interstitial carbon close to the interface of nitridated SiO2 on the polar faces of 4H-SiC, 5.6 Å into the amorphous SiO2 from interface 2, the C face, (000-1), of 4H-SiC against nitrided SiO2, bonded to 2 O + 1 Si at charge +2, bonded to 1 O + 2 Si at charge -2
functional: DFT-r2SCAN
remark: one site in one model; shallow levels aren't counted; includes a wider rearrangement of the stack; its rebonding leaves an atom further out short of a bond; involves a charge that breaks a bond of the interface's own; the defect moves or rebonds away from this site
equilibrium defect charge at EF − EV = 0, referenced to the 4H-SiC valence band: 2 e
most stable charge state when EF lies at the CBM of 4H-SiC: -2 e